{"compound": "the reaction N2O* → NO* + N* on Ru(0001) precovered with 2.9 tmm per nm²", "system": "1.02 nm² cell, tmm: trimethylenemethane", "method": "optB88-vdW//rev-vdW-DF2", "remark": "the same calculation in rev-vdW-DF2 missed its lab check on clean surfaces' barriers", "barrier height from the adsorbed reactant to the transition state [eV]": 0.19, "reverse barrier referenced to the products adsorbed separately [eV]": 2.19, "transition-state energy referenced to the vapor-phase reactant [eV]": -0.86, "ETS(covered) − ETS(clean), both relative to the gas phase [eV]": 0.29}
{"compound": "CH3OH(ads) → CH3O(ads) + H(ads) on Mo(321) at a C6H6 precoverage of 1.2 nm⁻²", "system": "slab cell with a surface area of 1.67 nm²", "method": "RPBE//rev-vdW-DF2", "barrier height from the adsorbed reactant to the transition state [eV]": 0.49, "reverse barrier referenced to the products adsorbed separately [eV]": 2.21}
{"compound": "the reaction MoN(PF3)3* → Mo(PF3)3* + N* on Mo/N-terminated β-Mo2N(001)", "method": "r2SCAN+rVV10//rev-vdW-DF2", "remark": "the same calculation in rev-vdW-DF2 missed its lab check; the program warned about an electronic state", "barrier height from the adsorbed reactant to the transition state [eV]": 0.15}
{"compound": "reaction Co(acac)3* → Co(CH3C(O)CHC(CH2)O)(acac)2* + H* on Si-terminated CoSi2(111) precovered with 16.1 Si per nm²", "system": "1.49 nm² cell, acac: acetylacetonate", "method": "RPBE//rev-vdW-DF2", "remark": "the reactant is unbound in this method, so this means little", "barrier height from the adsorbed reactant to the transition state [eV]": 2.16}
{"compound": "the reaction Zr(C2H5)CpCl2* → Zr(C2H4)CpCl2* + H* on Al-terminated D023-ZrAl3(110)", "method": "RPBE//rev-vdW-DF2", "remark": "a bond is so stretched that an adsorbate may be little more than its pieces; the barrier may be too low, as DFT didn't follow the whole path; the barrier may be far too high, as the path may not begin at the reactant's lowest pose", "barrier height from the adsorbed reactant to the transition state [eV]": 0.97}
{"compound": "the reaction SiF2I2* → SiF2I* + I* on Si/Ti-terminated Ti5Si3(0001)", "method": "RPBE//rev-vdW-DF2", "remark": "the program warned about an electronic state; an adsorbate has partly split; it probably has a faster way to split", "barrier height from the adsorbed reactant to the transition state [eV]": 0.13}
{"compound": "decomposition of *IrCl(CO)3 to *IrCl(CO)2 and *CO on C2H5-modified Ir(111) (C2H5 coverage 3.9 nm⁻²)", "system": "slab cell with a surface area of 1.03 nm²", "method": "RPBE//rev-vdW-DF2", "remark": "the layer rearranges into a higher form than its reference, and a lower one may exist; an adsorbed state may be short-lived; it may split as it lands; the reactant is unbound in this method, so this means little", "barrier height from the adsorbed reactant to the transition state [eV]": 0.45}
{"compound": "reaction Ni(Me-amd)2* → Ni(Me-amd)* + Me-amd* on Ni/Si-terminated NiSi(111) precovered with 1.3 Me-amd per nm²", "system": "1.54 nm² cell, Me-amd: N,N'-dimethylacetamidinate", "method": "r2SCAN+rVV10//rev-vdW-DF2", "remark": "the same calculation in rev-vdW-DF2 missed its lab check on clean surfaces' barriers; the surface itself rearranges", "barrier height from the adsorbed reactant to the transition state [eV]": 0.65, "transition-state energy referenced to the vapor-phase reactant [eV]": -3.95, "ETS(covered) − ETS(clean), both relative to the gas phase [eV]": 1.14}